crystal; theory; remark; result
the (21-33) twin boundary in hcp Ti; DFT-r2SCAN; "this method missed its lab check; a lower structure may exist; may depend on the cell's size"; "grain boundary energy 0.747 J/m²; interface excess volume per area 0.04 Å"
the Σ53 (6-41)[11-2] symmetric tilt grain boundary in fcc Rh; RPBE; the same calculation in r2SCAN missed its lab check; grain boundary energy 1.336 J/m²
(31-43) twin boundary in rhenium with the hexagonal close-packed structure; RPBE; the same calculation in r2SCAN missed its lab check; grain boundary energy 1.585 J/m²
asymmetric [111] tilt grain boundary in fcc Cu with misorientation angle 38.2° and boundary planes (0 1 -1)/(-5 8 -3); DFT-r2SCAN; not checked against measurements; grain boundary energy 0.98 J/m²
the asymmetric 43.1° grain boundary (3 -15 5)/(13 -9 3) (Σ37) in fluorite NiSi2; DFT-PBEsol; not checked against measurements; grain boundary energy 0.96 J/m²
the Σ19 (331)[1-10] symmetric tilt grain boundary in diamond-cubic Si; DFT-PBEsol; not checked against measurements; grain boundary energy 0.289 J/m²
the Σ83 (119)[1-10] symmetric tilt grain boundary in fluorite CoSi2; DFT-r2SCAN; "not checked against measurements; a lower structure may exist"; "grain boundary energy 1.138 J/m²; interface excess volume per area 0.22 Å"
Σ15 (5-12)[11-2] symmetric tilt grain boundary in fcc Ir; DFT-r2SCAN; this method missed its lab check; "grain boundary energy 1.858 J/m²; interface excess volume per area 0.40 Å"